Computed values

The 12 In atoms in amorphous In-Ga-Zn oxide (In:Ga:Zn = 1:3:2) (defect-free, quenched sample 8) was studied in r2SCAN (remark: not checked against measurements; a learned potential made the glass), where its initial-state In 1s core-level shift (CLS) from the mean binding energy of all In sites, averaged over the 4 with 5 O nearest neighbours equals -0.10 eV and its initial-state In 1s core-level shift (CLS) from the mean binding energy of all In sites, averaged over the 8 with 6 O nearest neighbours equals 0.05 eV.

Within r²SCAN+rVV10, layered hexagonal (held flat) Al0.67Sc0.33N with C on 2.08% of the anion sites and O on 2.08% of the anion sites (stress-free, one quasi-random Al32Sc16CN46O cell) is found to have an average QTAIM atomic charge of Al of 2.51 e, an average QTAIM atomic charge of Sc of 1.88 e, an average QTAIM atomic charge of N of -2.30 e, an average QTAIM atomic charge of O of -1.62 e and an average QTAIM atomic charge of C of -2.77 e.

An ordered monolayer of the sulfonic acid C8H18O3S (R-SO3H → RSO3* + ½ H2, R = octyl) on unmodified tantalum (110) (3.72 molecules per nm², 2 per cell) was studied in optB88-vdW on rev-vdW-DF2 geometries (remark: not checked against measurements; noisy by about 0.05 eV), where its work function of the bare surface equals 4.99 eV.

A pair made of a vanadium substitutional on Si and an interstitial H atom in 4H-CSi in P6₃mc (on the hexagonal site of Si, net spin 2 μB at charge 0 and 1 μB at charge -1, in a metastable form at charge 0) was studied in HISS, where its offset ΔQ of the potential energy curve minima for charge states 0 and -1 equals 3.04 amu^½ Å and its max. atomic displacement, 0/-1 equals 1.54 Å.

gaseous AlH2(OSiH3) (name: dihydrido(siloxo)aluminium) was studied in binary-encounter-Bethe (BEB) theory on G0W0 levels//ωB97X-D3(BJ) (remark: not checked against measurements), where its electron energy E_max at peak ionization cross section equals 68 eV.

a bilayer of HfSSe (S-Hf-Se from the bottom) on HfSSe (Se-Hf-S from the bottom) midway between AcB CbA and AcB AcB stacking (sites lettered from the bottom, anions in capitals) was studied in rev-vdW-DF2 (remark: not checked against measurements; sensitive to the choice of valence shells), where its energy relative to the AcB CbA stacking equals -0.13 meV per unit cell and its vdW gap d_vdW (atomic plane to atomic plane) equals 3.106 Å.

Within r²SCAN+rVV10//rev-vdW-DF2, cyclo-C(CH₃)CH(O)CHCCH_ads at the Ir(100) surface (remark: the same calculation in rev-vdW-DF2 missed its lab check) is found to have a formation energy relative to CH₄(g), H₂O(g) and H₂(g) of 5.77 eV.

the displacement of H₂O from [Ga(C₆H₅N₃)(H₂O)₅]³⁺ by C₆H₅N₃ to form [Ga(C₆H₅N₃)₂(H₂O)₄]³⁺ in aqueous solution (ligand, in any protonation state: benzotriazole) was studied in r²SCAN-D4/SMD//B3LYP-D4 with no outer waters (remark: the same calculation in ωB97M-V/SMD missed its lab check; the method's mean absolute error on like measurements is 10.1 log units), where its log K for binding at 25 °C equals 1.3.

Within HSE06 band edges on the r²SCAN+rVV10 line-up, (0001)-oriented wurtzite Al₀.₈₆B₀.₁₄N between short-circuited (110)-oriented MoSi₂ electrodes (8 cation planes thick, ordered alloy with zigzag chains of the rarer cation, tetragonal MoSi2 strained to fit the film, abrupt single-domain model) (remark: this method missed its lab check; an electrode reconstructed) is found to have an electron SBH at the interface on the tail side of the polarization vector of 3.02 eV, a Φn (P pointing toward the interface) of 2.64 eV, a hole barrier Φh at the interface with negative bound polarization charge of 2.83 eV and a Φp (P pointing toward the interface) of 3.21 eV.

Within PBEsol on rescaled r²SCAN geometries, interstitial P in MoN in Pnma (P takes a site of N and pushes that atom out, under 1 bar each of PH3 and H2, if no compound forms) (remark: not checked against measurements; the defect's cell may have distorted, which slightly raises its energy; the small cell strains the interstitial, raising its energy) is found to have a log₁₀ solubility of P (P/host atomic ratio) at 100 °C of -60.4, a log₁₀ solubility of P (P/host atomic ratio) at 400 °C of -33.3 and a log₁₀ solubility of P (P/host atomic ratio) at 800 °C of -20.6.

Within DD-r²SCAN, a Se substitutional on O (Se_O) in monoclinic O₂Zr (on the O site with 3 Zr neighbours at a mean 2.09 Å, net spin 0 μB at charge +8 and 1 μB at charge +7) (remark: it has rearranged away from the named sites; one charge is never the lowest (negative U); an unsure charge correction; the host also self-traps holes; such barriers missed their lab check, and real ones can be far lower) is found to have a classical hole trapping barrier from configuration-coordinate potential energy curves, defect charge +7 before capture of 0.08 eV and a Marcus-theory energy barrier to hole capture, initial charge +7 of 0.06 eV.

Within r²SCAN+rVV10//rev-vdW-DF2, hydrogen transfer to the surface (SiH₃Cl* → SiH₂Cl* + H*) on tetragonal WSi₂(112) with Si termination and an initial Si adatom density of 9.6 nm⁻² (1.24 nm² cell) (remark: the same calculation in rev-vdW-DF2 missed its lab check on clean surfaces' barriers; the surface itself rearranges) is found to have a forward activation barrier from the adsorbed reactant of 0.37 eV, a reverse reaction barrier with respect to separately adsorbed products of 1.45 eV and a transition-state energy referenced to the vapor-phase reactant of -0.21 eV.

Within harmonic transition-state theory on rev-vdW-DF2, the SiH₃N(CH₃)₂* → SiH₂N(CH₃)₂* + H* elementary reaction on Si-terminated IrSi ((011) facet, axes b < a < c) with an Cl precoverage of 7.6 per nm² (1.57 nm² cell) (remark: this method missed its lab check on clean surfaces' barriers; it may split as it lands; the layer rearranges into a higher form than its reference, and a lower one may exist; may be too fast, as any rise to the separated fragments isn't counted) is found to have a log10 of the forward rate constant in s⁻¹ at 200 °C of 4.6, a log10 of the forward rate constant in s⁻¹ at 300 °C of 5.4 and a log10 of the forward rate constant in s⁻¹ at 400 °C of 6.0.

Substitutional As (As_Te) in Te-I was studied in HSE06 + a hydrogenic model with r²SCAN's band mass (remark: an unsure finite-size correction; spin-orbit coupling matters here, and is left out; this method missed its lab check), where its (0/−) thermodynamic transition level below the conduction band edge equals 0.61 eV.

The P–vacancy complex (P_Ge–V_Ge) in zinc blende Si₀.₅Ge₀.₅ (an ordered alloy, net spin 1 μB at charge 0 and 0 μB at charge -1) was studied in r2SCAN (remark: the same atoms are lower as another defect; it has rearranged away from the named sites), where its offset ΔQ of the potential energy curve minima for charge states 0 and -1 equals 6.21 amu^½ Å and its max. atomic displacement, 0/-1 equals 0.65 Å.

Within r²SCAN+rVV10, Sr-Zr co-doped wurtzite AlN with 4.17% Sr and 4.17% Zr on the cation sites (stress-free, one quasi-random Al44Sr2Zr2N48 cell, uniform polarization reversal through the layered hexagonal structure) is found to have a saddle-point volume per cation site of 20.66 Å^3, a c/a ratio at the transition state of 1.283 and a calculated Eg (at the transition state) of 2.68 eV.